Q: What does transition-state theory on rev-vdW-DF2//r2SCAN+rVV10 give for the reaction Ru(tmm)(CO)3 → Ru(tmm)(CO)2* + CO* (Ru(tmm)(CO)3 = tricarbonyl(trimethylenemethane)ruthenium) at a full inhibitor layer of acetylacetone (enol) (bound by Hacac → C5H7O2* + ½ H2; 2.5 per nm²) on pristine Ru(0001) (cell footprint 1.57 nm², gas pressure set to 10 Pa) (remark: not checked against measurements; from a constrained structure, not a true saddle; the inhibitors move aside, over an unknown barrier; the top may be a constrained point on the way into the layer; with estimated vibrations)?
A: The Arrhenius activation energy of the surface reaction starting from the adsorbed state at 250 °C is 0.93 eV, the log10 of the forward rate constant from the adsorbed state (s⁻¹) at 250 °C is 3.9, the common logarithm of the rate coefficient for the reverse process (per second) at 250 °C is -12.2 and the log10 of the reaction probability at 250 °C is -10.2.

Q: What does harmonic transition-state theory on optB88-vdW//rev-vdW-DF2 give for the reaction Rh(C2H4)2(Cp)* + H* → Rh(C2H4)2* + CpH* on Rh(211) (remark: the same calculation in rev-vdW-DF2 missed its lab check on barriers; a pose with a barely broken bond is lower; only an estimate, as no saddle converged)?
A: The log₁₀(k_−1/s⁻¹), reverse step, per site with θ = 1 for each reacting adsorbate, T = 300 °C is -5.2.

Q: What does r2SCAN+rVV10 give for bis(ethylcyclopentadienyl)ruthenium adsorbed on a full inhibitor layer of butylphosphonic acid (bound by BuPO3H2 + OH* → PC4H10O3* + H2O; 0.7 per nm²) on SiOCH, modeled as methylated amorphous SiO2 with 2.8 Si-CH3 and 1.4 OH per nm² (1.45 nm² of surface per supercell) (remark: not checked against measurements; one patch of a glass that a learned potential made; the slab may have a lower form)?
A: The adsorption energy for molecular (undissociated) adsorption, negative if favorable is -0.90 eV.

Task: estimate the HISS result for a complex of a H interstitial defect and F replacing O (H_{i}–F_{O}) in monoclinic HfO2 (P2_1/c) (at the O site with 4 Hf neighbors (average distance 2.20 Å), spin moment 1 μB in the -1 charge state and 0 μB in the -2 charge state, with the -1 charge state in a metastable structure) (remark: it has rearranged away from the named sites; one charge is never the lowest (negative U)).
Answer: mass-weighted displacement ΔQ between charge states -1 and -2 2.98 amu^½ Å and maximum ionic displacement between the -1 and -2 charge states 0.22 Å

Task: estimate the LAK on r2SCAN geometries result for an O atom (bonded to 1 In, 1 Ga and 2 Zn at 1.95 to 2.22 Å) in a-InGaZnO4 model prepared by cooling at 3 K/ps (defect-free, melt-quenched sample 3) (remark: such values missed their lab check; a learned potential made the glass).
Answer: ¹⁷O C_Q 3.35 MHz

Q: What does HSE06 hybrid DFT give for Zr replacing Ga (Zr_{Ga}) in β-Ga2O3 (at the 4i position with 6 O nearest neighbours, average bond length 2.00 Å, with elemental reservoirs) (remark: a hybrid suits this metal reservoir poorly; not checked against measurements)?
A: The ΔHf (EF = E_VBM + Eg/2) is -4.85 eV, the lowest-formation-energy charge state at midgap is 1 e and the formation energy E_f of the defect with charge +1 for a Fermi level at the top of the valence band is -6.97 eV.

Q: What does PBEsol ΔSCF on r2SCAN+rVV10 geometries give for a surface Co atom (bonded to 9 Co, and to Cl and Mo of the adsorbate; 0.1 Å above the adsorbate-free surface's top heavy atom) beside reacted MoO2Cl2 (split into ClMoO2 (on Co) and Cl (on Co)) on bare Co(0001) (coverage 1.19 per nm²) (remark: its lab check passed, but had no case like this; its calibration, in a metal, may not carry over; other products may be lower; about the mean of a spin-split line)?
A: The Co 2p3/2 core-electron binding energy (CEBE) from EF on a scale anchored to one measured line is 778.17 eV.

Q: What does DFT (PBEsol) give for the band of the scissor of SiH2 bonded to C and Ge (one mode per cell) at the reacting site after the step SiH3CH3(g) → SiH2CH3* + H* (at the two atoms of one dimer (bare Ge and bare Ge)) on otherwise H-terminated Si(001)-2×1 (computational cell 2.4 nm² in area) (remark: not checked against measurements; the product may have lower forms)?
A: The infrared band strength per cell for out-of-plane polarisation is 2.2 km/mol.

Task: estimate the HSE06-D3(BJ)//r2SCAN+rVV10 result for the reaction O-H* + Mo(NtBu)2(NMe2)2 → O-Mo(NtBu)2(NMe2)* + HNMe2 (Mo(NtBu)2(NMe2)2 = bis(tert-butylimido)bis(dimethylamido)molybdenum) at a full inhibitor layer of ethanol (bound by EtOH + OH* → C2H5O* + H2O; 5.4 per nm²), less one molecule per cell, on a-Al2O3 (7.2 OH/nm²) (1.11 nm² of surface per supercell) (remark: not checked against measurements; one patch of a glass that a learned potential made; the slab has a lower form).
Answer: ΔEr for forming the adsorbed products from the non-interacting reactants 0.64 eV and E(separated products) − E(separated reactants) 0.95 eV

Q: What does r2SCAN-D4//ωB97X-D3(BJ) give for the reaction ZnH(CH=CH2)(g) + e⁻ → ZnH⁻(g) + C2H3(g) (remark: not checked against measurements)?
A: The 0 K thermochemical threshold energy is 2.47 eV.

Q: What does HISS give for a single N-for-O substitution in amorphous-phase In2O3 (3-fold O site, pre-defect bonds to In of 2.04/2.05/2.10 Å) (remark: a learned potential made the glass; not checked against measurements, and a related check on crystals missed; a single hole may be bound too weakly; one site in one model; may include the glass's own relaxation)?
A: The E_CBM - E(0/+) is 0.56 eV, the E_CBM - E(-/0) is 0.64 eV, the E(0/+) - E_VBM is 2.51 eV and the E(-/0) - E_VBM is 2.44 eV.

Q: What does r2SCAN + Boltzmann transport with a constant mean free path give for RhBaGe3 (I4mm) (after r2SCAN structural relaxation) (remark: not checked against measurements)?
A: The three-axis-averaged transverse orbital Δρ/ρ(0) at Bℓ = 100 T nm (ℓ the mean free path) is 1.1 %, the three-axis-averaged transverse orbital Δρ/ρ(0) at Bℓ = 1000 T nm (ℓ the mean free path) is 28 %, the three-axis-averaged longitudinal orbital magnetoresistance at Bλ = 100 T·nm is 0.48 % and the three-axis-averaged longitudinal orbital magnetoresistance at Bλ = 1000 T·nm is 12 %.